crystal, functional, remark, energy of the substitutional Ge above the most stable state of Ge there [eV], energy of the pair of substitutional Ge and a vacancy on Ru sites above the most stable state of Ge there [eV], energy of the Ge interstitial or interstitialcy above the most stable state of Ge there [eV]
Ge diffusion along the Σ7 (21-30)[0001] symmetric tilt grain boundary in hcp Ru, RPBE, the same calculation in r2SCAN missed its lab check, 0.00, 0.79, 1.23